DFT results

* CrAl$_2$Se$_2$S$_2$ (#12): r2SCAN+rVV10 calculated smallest valence-to-conduction band separation at the same k-point 2.03 eV
* PbF$_4$ (#139): HSE E$_f$ -1.89 eV per atom; vs experimental value: formation enthalpy = -225.1 kcal/mol (single crystal, 298 K)
* FeSO$_4$ (#62), element: Fe: r2SCAN+U+V (U and V by linear response) largest atomic magnetic moment from r²SCAN+U+V 3.47 μB
* LuOHBr$_2$ (#11): r2SCAN+D4 crystallographic density D$_x$ 5.99 g/cm³
* Co$_3$B$_2$O$_6$ (#161): r²SCAN largest atomic magnetic moment 2.44 μB, saturation magnetic polarisation J$_s$ 0.00 T, energy of the lowest non-ferromagnetic order relative to the ferromagnetic state -25 meV per magnetic atom
* RbTe (P-62m): r2SCAN+rVV10 E$_f$ -1.00 eV per atom
* CsHgBr3 (P63/mmc): r2SCAN+rVV10 crystallographic density D$_x$ 5.56 g/cm³, cohesion energy 2.37 eV per atom
* W2Pt4Sb (P4/mmm): r²SCAN E$_f$ -0.26 eV per atom
* Na$_2$HfO$_6$H$_6$ (#148), orbitals: H Hf Na O: r2SCAN+rVV10 calculated band gap E$_g$ of an isolated single layer 4.93 eV
* Ni$_3$Sr$_2$Sb$_2$O$_{12}$ (#149): r²SCAN E$_f$ -1.72 eV per atom
* AlLi$_3$GeO$_5$ (#8): HSE calculated smallest valence-to-conduction band separation at the same k-point 5.93 eV
* Au$_2$RbCsI$_6$ (#119): HSEsol calculated band gap 1.01 eV